Simulation summary

At the DD-RSH-CAM with spin-orbit coupling level, cubic Cs₂CuScI₆ (Fm-3m, No. 225) shows a calculated Eg^dir − Eg (DD-RSH-CAM) of 0.07 eV.